Calculated properties

Task: estimate the r2SCAN-L result for a neutral missing Ga atom (site 3 of 5) in InGa5Sb6 [P3m1] (pure-element reservoirs, 48-atom supercell) (remark: doubtful: it includes the strain energy of another functional's geometry).
Answer: formation energy 2.1 eV

Q: What does PBEsol give for BaLaTe2(10-10) [R-3m] (slab thickness = 4.0 Å)?
A: The surface energy is 0.8 J/m2.

Task: estimate the PBEsol result for PtCo2Rh3Al6 [Cmmm].
Answer: formation energy -0.9 eV/atom

Task: estimate the PBEsol result for MnRuNiAl(110) [F-43m] (slab thickness = 4.1 Å).
Answer: net magnetic moment 0.8 μB/atom